Q: What does r²SCAN give for CoNiCuSe4 (Imma)?
A: The mean Ni spin magnetic moment including the spin polarization it induces is 0.27 μ_B.